DFT results

| compound | symmetry | system | theory | remark | result |
|---|---|---|---|---|---|
| baddeleyite (zirconium(IV) oxide) | - | La dopant on a Zr site neighboring a La dopant on a Zr site, q = -1, S = 1/2, approximately C1 symmetry | PBEsol on HSE06 geometries | this charge is never the stable one | integrated spin density summed over all La sites 0.01 electrons; integrated spin density summed over all O sites 1.02 electrons; integrated spin density summed over all Zr sites -0.03 electrons |
| hexagonal lanthanum sesquioxide | P-3m1, No. 164 | Y dopant on a La site neighboring a N dopant on an O site, q = 0, S = 1/2, 6-fold coordinated O site with a mean La–O distance of 2.73 Å, approximate Cs symmetry | DD-PBE0 on HSE06 geometries | - | integrated spin density summed over all La sites 0.04 electrons; integrated spin density summed over all N sites 0.89 electrons; integrated spin density summed over all O sites 0.07 electrons; integrated spin density summed over all Y sites 0.00 electrons |